Simulation summary

Si2Cl6 adsorbed on hydroxylated β-Ga2O3(010), with 5.8 terminal OH and 5.8 bridging OH per nm², coverage 0.73 per nm², reacted: split into Si2Cl5 (on O) and Cl (on Ga), 1 Si-Cl bond opened; RPBE-D3//r2SCAN+rVV10 (remark: not checked against measurements; other products may be lower); reactive adsorption energy from the gas (negative if exothermic) -1.48 eV
SiH$_{3}$(NiPr$_{2}$) adsorbate on the clean (110) face of rutile-structured SnO$_{2}$, coverage 0.78 per nm², reacted: split into SiC6H16N (on O) and H (on O), 1 Si-H bond opened; rev-vdW-DF2//r2SCAN+rVV10 (remark: not checked against measurements; electrons probably enter the slab's conduction band, so it's sensitive to the cell and method; depends on the slab's thickness; other products may be lower); reactive adsorption energy from the gas (negative if exothermic) -4.02 eV
BCl$_{3}$ on bare Ge(111)-(2×2) featuring adatoms and rest atoms, coverage 0.60 per nm², reacted: split into BCl2 (on Ge) and Cl (on Ge), 1 B-Cl bond opened; ωB97M-V//r2SCAN+rVV10 (remark: the same calculation in r2SCAN+rVV10 missed its lab check; other products may be lower); reactive adsorption energy from the gas (negative if exothermic) -1.56 eV
SiH$_{2}$Cl$_{2}$/m-WO$_{3}$(001) (clean surface), coverage 0.92 per nm², reacted: split into SiHCl2 (on O) and OH (with O from the surface, unbound), 1 Si-H bond opened; RPBE-D3//r2SCAN+rVV10 (remark: not checked against measurements; other products may be lower); reactive adsorption energy from the gas (negative if exothermic) -1.35 eV
iPrOH adsorbed on bare monoclinic HfO2(001), coverage 0.95 per nm², reacted: split into C3H7O (on Hf) and H (on O), 1 O-H bond opened; HSE06-D3//r2SCAN+rVV10 (remark: the surface is metastable, as it has a lower form; other products may be lower); reactive adsorption energy from the gas (negative if exothermic) -3.06 eV
NH$_{2}$ adsorbed on low-cristobalite SiO$_{2}$(101) with a surface OCH$_{3}$ density of 4.9 nm⁻², coverage 0.61 per nm², reacted: split into CH4N (with CH3 from the surface, unbound) and H (on O), 1 N-H bond opened; r2SCAN+rVV10 (remark: not checked against measurements; other products may be lower); reactive adsorption energy from the gas (negative if exothermic) -1.10 eV
SiHMe3 adsorbed on hydroxylated wurtzite ZnO(0001), with 5.6 bridging OH per nm², coverage 0.92 per nm², reacted: split into SiC3H9 (on O) and H (on Zn), 1 Si-H bond opened; rev-vdW-DF2//r2SCAN+rVV10 (remark: not checked against measurements; the slab has an unscreened polarization field; other products may be lower); reactive adsorption energy from the gas (negative if exothermic) -1.49 eV
Ga(CH3)3 adsorbed on the clean IrO$_{2}$(110) surface, coverage 0.83 per nm², reacted: split into GaC2H6 (on Ir and O) and CH3 (on Ir), 1 Ga-C bond opened; rev-vdW-DF2 (remark: the same calculation in r2SCAN+rVV10 missed its lab check; the thin slab distorts; other products may be lower); reactive adsorption energy from the gas (negative if exothermic) -3.77 eV
trisilylamine adsorbed on fluorinated anatase TiO2(101), with 5.2 terminal F and 5.2 bridging F per nm², coverage 0.86 per nm², reacted: split into Si3NH7F (with F from the surface, on F) and H2 (unbound), 2 Si-H bonds opened and 1 H-H bond formed; RPBE-D3//r2SCAN+rVV10 (remark: not checked against measurements; electrons probably enter the slab's conduction band, so it's sensitive to the cell and method; other products may be lower); reactive adsorption energy from the gas (negative if exothermic) -1.39 eV
acetylacetone (enol) adsorbed on bare rutile GeO2(110), coverage 0.93 per nm², reacted: split into C5H7O2 (on Ge) and H (on O), 1 O-H bond opened; r2SCAN+rVV10 (remark: depends on the slab's thickness; other products may be lower); reactive adsorption energy from the gas (negative if exothermic) -2.64 eV
InMe3 adsorbed on bare diamond(100), with symmetric dimers (2×1), coverage 0.99 per nm², reacted: split into InCH3 (on C) and 2 × CH3 (on C), 2 In-C bonds opened; HSE06-D3//r2SCAN+rVV10 (remark: the same calculation in r2SCAN+rVV10 missed its lab check); reactive adsorption energy from the gas (negative if exothermic) -6.20 eV
PH$_{3}$ adsorbed on the bare W$_{2}$N(001) surface (tetragonal, β-Mo$_{2}$N structure), coverage 0.68 per nm², reacted: split into P (on W) and 3 × H (on W), 3 P-H bonds opened; RPBE (remark: the same calculation in r2SCAN+rVV10 missed its lab check; the surface is metastable, as it has a lower form; other products may be lower); reactive adsorption energy from the gas (negative if exothermic) -2.83 eV
HNMe2 adsorbed on GaAs(110), with one OH on each top Ga and one H on each top As, coverage 0.74 per nm², reacted: C2H8N (with H from the surface, unbound); HSE06-D3//r2SCAN+rVV10 (remark: not checked against measurements; the surface is metastable, as it has a lower form; other products may be lower); reactive adsorption energy from the gas (negative if exothermic) -1.67 eV
NF$_{3}$/Al(111), clean surface, coverage 0.91 per nm², reacted: split into N (on Al) and 3 × F (on Al), 3 F-N bonds opened; rev-vdW-DF2 (remark: the same calculation in r2SCAN+rVV10 missed its lab check; other products may be lower); reactive adsorption energy from the gas (negative if exothermic) -12.79 eV
NF$_{3}$ adsorbed on a bare MgO(100) slab, coverage 0.71 per nm², reacted: split into NF (on Mg and O) and 2 × F (on Mg), 2 F-N bonds opened; HSE06-D3//r2SCAN+rVV10 (remark: not checked against measurements; other products may be lower); reactive adsorption energy from the gas (negative if exothermic) -1.15 eV